Computed values

NiCuTe (P4/nmm), (001) surface, 5.8 Å film; DFT-r2SCAN; vacuum work function: 4.47 eV
IrNaS2 (P-3m1), neutral Ir vacancy, simulation box of 36 atoms; optPBE-vdW; theoretical widest gap in the density of states around E_F: 0.877 eV; theoretical highest occupied to lowest unoccupied eigenvalue gap: 0.000 eV
Ba2PtInO6 (Fm-3m), C substituting for O, 1 in 24; DFT-r2SCAN; D(E) averaged from about 0.4 eV below to about 0.4 eV above E_F: 0.457 states/eV per atom
Al3GaIn2Sb6 (P2), Mg on the In site, 1 of 4 replaced; AM05; theoretical widest gap in the density of states around E_F: 0.569 eV; theoretical highest occupied to lowest unoccupied eigenvalue gap: 0.000 eV
In3AgSb2Te2 (P-4m2), neutral In on the Te site, 32-atom simulation cell, with respect to the elemental phases; DFT-r2SCAN; ΔE_f: 1.94 eV
AgCu (R-3m), (11-20) surface, 5.5 Å film; DFT-PBEsol; surface energy σ: 1.34 J/m²
GaTi2C (R3m), Al on the Ga site, 14.3% Al doping; DFT-r2SCAN; a-axis length: 3.058 Å; c-axis lattice parameter: 20.27 Å; average nearest-neighbor distance at the 13-coordinate dopant site: 2.977 Å; per-atom volume change ΔV/V_0: 0.251 %
MoW3TaN5 (P3m1); DFT-r2SCAN; a-axis length: 2.874 Å; c-axis lattice parameter: 14.39 Å
Pt5Rh6Ta (Cmmm), Ag on the Pt site (site 2 of 3), 1 of 15 replaced; DFT-PBEsol; D(E) averaged from about 0.4 eV below to about 0.4 eV above E_F: 1.135 states/eV per atom
FePdNi4 (C2/m); DFT-PBEsol; minimum atomic pair distance r_min: 2.446 Å
ZnRh3Sr2 (R-3m), neutral Zn vacancy, 24-atom simulation cell, with respect to the elemental phases; TM (remark: doubtful: it includes the strain energy of another functional's geometry); ΔE_f: 2.51 eV
NbFeF6 (Fm-3m), neutral Fe on the Nb site, simulation box of 32 atoms; MS-B86bl; D(E) averaged from about 0.4 eV below to about 0.4 eV above E_F: 0.453 states/eV per atom; near-E_F spin polarization: -99.53 %; net spin magnetisation per cell: 19 μB; largest local magnetic moment (spin contribution): 4.122 μB
Y2LaMg9 (C2/m), neutral Mg on the Y site, simulation box of 36 atoms; DFT-PBEsol; D(E) averaged from about 0.4 eV below to about 0.4 eV above E_F: 0.806 states/eV per atom
La2SiBr2 (C2/m); rev-vdW-DF2; V/N: 33.0 Å³ per atom
YCaS2, (110) slab, t_film ≈ 11 Å, surface ∥ parent {100}_cubic, outermost Ca → Cd; DFT-r2SCAN (remark: doubtful); vacuum work function: 2.79 eV
ZrNi2Ge2 (I4/mmm); HSE12s; theoretical bandgap energy: 0.00 eV